When LaAu2Zn2 [I4/mmm] is calculated with PBEsol+D3(BJ), the mean density of states in a window of roughly ±0.2 eV centred on E_F is 0.590 states/eV per atom.
When As3TeS2 [P-3m1, no. 164] is calculated with rev-vdW-DF2, the enthalpy of formation is -0.10 eV/atom.
We ran rMS-RPBEl on RhTi7 [Fm-3m] (remark: doubtful: the average over energy may be far from the value at the Fermi level itself, and can even change the other way) and found that its mean density of states in a window of roughly ±0.2 eV centred on E_F is 1.738 states/eV per atom.
We ran HSE06 hybrid DFT on MgBeZn4S6 [Cm, no. 8] ([100] axis strained uniaxially by -1%) and found that its average electron effective mass is 0.24 m₀.